First-principles data

Formula, Symmetry, System, Theory, Remark, Result
LaZn2, #74, "(1 1 0) surface, 3.9 Å thin film", DFT-PBEsol, -, ⟨dNN⟩ 2.711 Å; extent of the slab's atomic coordinates along the surface normal 2.933 Å; shortest interatomic distance 2.578 Å
Ge2BiSbTe5, #8, "(0 1 0) surface, 9.1 Å thin film", DFT-PBEsol, -, ⟨dNN⟩ 2.804 Å; extent of the slab's atomic coordinates along the surface normal 6.681 Å; shortest interatomic distance 2.686 Å
LiAuCuIn, #216, "(1 1 0) surface, 6.6 Å thin film", DFT-PBEsol, -, ⟨dNN⟩ 2.632 Å; extent of the slab's atomic coordinates along the surface normal 5.579 Å; shortest interatomic distance 2.564 Å
zirconium triselenide, #11, "nanosheet, number of layers: 2", r²SCAN+D3(BJ), -, ⟨dNN⟩ 2.539 Å; distance between the outermost atomic planes 15.62 Å; mean interlayer d-spacing 9.413 Å
monoclinic gallium sesquioxide, -, "(1 0 0) surface, 18.2 Å thin film", DFT-PBE, -, ⟨dNN⟩ 1.886 Å; extent of the slab's atomic coordinates along the surface normal 16.23 Å; shortest interatomic distance 1.848 Å
nickel disilicide, #225, "(3 1 1) surface, 8.1 Å thin film", DFT-PBEsol, -, ⟨dNN⟩ 2.289 Å; extent of the slab's atomic coordinates along the surface normal 7.140 Å; shortest interatomic distance 2.248 Å
marcasite-type ruthenium diphosphide, -, "(1 1 0) surface, 7.7 Å thin film", DFT-PBEsol, -, ⟨dNN⟩ 2.316 Å; extent of the slab's atomic coordinates along the surface normal 6.385 Å; shortest interatomic distance 2.191 Å
CaCO, #107, "(1 0 0) surface, 7.2 Å thin film", DFT-PBEsol, -, ⟨dNN⟩ 1.640 Å; extent of the slab's atomic coordinates along the surface normal 5.953 Å; shortest interatomic distance 1.224 Å
SnGe3Se2Te2, #8, "(0 1 0) surface, 4.1 Å thin film", DFT-PBEsol, -, ⟨dNN⟩ 2.635 Å; extent of the slab's atomic coordinates along the surface normal 2.288 Å; shortest interatomic distance 2.538 Å
Bi2Sb2Se3Te3, #8, "nanosheet, number of layers: 3", PBE+D3(BJ), -, ⟨dNN⟩ 2.920 Å; distance between the outermost atomic planes 27.01 Å; mean interlayer d-spacing 9.796 Å
cristobalite-like GeSe2, I-42d, "(110) surface, 14.3 Å film", DFT-PBEsol, -, ⟨dNN⟩ 2.333 Å; extent of the slab's atomic coordinates along the surface normal 14.17 Å; shortest interatomic distance 2.166 Å
NaYbS2, #166, "(11-20) surface, 3.9 Å thin film", DFT-PBE, -, ⟨dNN⟩ 2.589 Å; extent of the slab's atomic coordinates along the surface normal 2.201 Å; shortest interatomic distance 2.526 Å
silicon(IV) oxide, #9, "(0 1 0) surface, 8.7 Å thin film", DFT (r2SCAN), -, ⟨dNN⟩ 1.569 Å; extent of the slab's atomic coordinates along the surface normal 7.273 Å; shortest interatomic distance 1.527 Å
NiPt, #187, "(11-20) surface, 6.8 Å thin film", DFT-PBE, -, ⟨dNN⟩ 2.505 Å; extent of the slab's atomic coordinates along the surface normal 5.309 Å; shortest interatomic distance 2.424 Å
Bi3SbS2Te4, -, nanosheet, DFT-PBEsol, -, ⟨dNN⟩ 2.919 Å; distance between the outermost atomic planes 7.384 Å; a 4.187 Å; cell parameter along the b axis 7.267 Å; average distance from S to its 3 nearest neighbors 2.844 Å
WMoSi4, -, "(100) film, about 8 Å thick ({001} on the underlying tetragonal axes), with As for the outermost Si", DFT-PBE, -, ⟨dNN⟩ 2.628 Å; distance between the outermost atomic planes 6.843 Å; substituent–host NN distance in the slab 2.697 Å
tantalum disulphide, #166, "nanosheet, number of layers: 2", PBE+D3(BJ), -, ⟨dNN⟩ 2.468 Å; distance between the outermost atomic planes 9.046 Å; mean interlayer d-spacing 5.954 Å
WZ indium monophosphide, -, "(10-10) surface, 3.6 Å thin film", DFT-PBE, -, ⟨dNN⟩ 2.515 Å; extent of the slab's atomic coordinates along the surface normal 1.846 Å; shortest interatomic distance 2.515 Å
w-boron nitride, -, "(11-20) surface, 7.7 Å thin film", DFT (LDA), -, ⟨dNN⟩ 1.486 Å; extent of the slab's atomic coordinates along the surface normal 6.222 Å; shortest interatomic distance 1.404 Å
TiS2, Pca21, "(100) surface, 12.2 Å film", DFT-PBE, -, ⟨dNN⟩ 2.337 Å; extent of the slab's atomic coordinates along the surface normal 11.20 Å; shortest interatomic distance 2.203 Å
WC-type CrC, P-6m2, "(11-20) surface, 6.7 Å film", DFT-PBEsol, doubtful, ⟨dNN⟩ 1.946 Å; extent of the slab's atomic coordinates along the surface normal 5.161 Å; shortest interatomic distance 1.872 Å
CoNiSi4, #129, "(1 0 0) surface, 3.8 Å thin film", DFT-PBE, -, ⟨dNN⟩ 2.264 Å; extent of the slab's atomic coordinates along the surface normal 2.559 Å; shortest interatomic distance 2.198 Å
Ti2VMoN2, #44, "(1 0 0) surface, 8.0 Å thin film", DFT (r2SCAN), -, ⟨dNN⟩ 1.979 Å; extent of the slab's atomic coordinates along the surface normal 6.429 Å; shortest interatomic distance 1.846 Å
InGa5S6, -, nanosheet, DFT-PBE, -, ⟨dNN⟩ 2.373 Å; distance between the outermost atomic planes 4.733 Å; a 6.364 Å; average distance from In to its 4 nearest neighbors 2.554 Å; average distance from Ga to its 4 nearest neighbors 2.402 Å
TaNbSe2S2I4, -, nanosheet, DFT-PBEsol, -, ⟨dNN⟩ 2.533 Å; distance between the outermost atomic planes 4.366 Å; a 7.051 Å; cell parameter along the b axis 11.76 Å; average distance from Nb to its 9 nearest neighbors 2.756 Å; average distance from Ta to its 9 nearest neighbors 2.749 Å
emplectite (CuBiS2), -, "(0 1 0) surface, 5.8 Å thin film", DFT-PBEsol, -, ⟨dNN⟩ 2.314 Å; extent of the slab's atomic coordinates along the surface normal 4.076 Å; shortest interatomic distance 2.136 Å
Ge2N2O, #44, "(1 1 0) surface, 8.8 Å thin film", DFT-PBE, -, ⟨dNN⟩ 1.797 Å; extent of the slab's atomic coordinates along the surface normal 7.168 Å; shortest interatomic distance 1.749 Å
MoSSe, P63mc, "sheet, 3 layers", PBE+D3(BJ), -, ⟨dNN⟩ 2.445 Å; distance between the outermost atomic planes 15.68 Å; mean interlayer d-spacing 6.217 Å
Ni2PI, Pmn21, "(100) surface, 3.5 Å film", DFT-PBE, -, ⟨dNN⟩ 2.172 Å; extent of the slab's atomic coordinates along the surface normal 3.333 Å; shortest interatomic distance 2.071 Å
TaNbW2Mo2, #38, "(0 1 0) surface, 6.8 Å thin film", DFT-PBEsol, -, ⟨dNN⟩ 2.712 Å; extent of the slab's atomic coordinates along the surface normal 4.630 Å; shortest interatomic distance 2.679 Å
IrCu, P-6m2, "(11-20) surface, 4.0 Å film", DFT-PBEsol, -, ⟨dNN⟩ 2.469 Å; extent of the slab's atomic coordinates along the surface normal 2.458 Å; shortest interatomic distance 2.429 Å
MnP-type PdSi, Pnma, "(010) surface, 5.2 Å film", DFT-PBEsol, -, ⟨dNN⟩ 2.386 Å; extent of the slab's atomic coordinates along the surface normal 3.162 Å; shortest interatomic distance 2.380 Å